crystal  system  theory  average length of the bonds undergoing the stretching vibration [Å]
α-cristobalite SiO2(101) with 4.9 single silanols per nm²  band of the Si-O stretch of OH bonded to Hf and Si (one mode per cell) at the reacting site before the step O-HfCl3* + HCOOH → O-HfCl2(O2CH)* + HCl (earlier: HfCl4 binds at O-H and loses Cl as HCl), 1.6 nm² cell  rev-vdW-DF2  1.688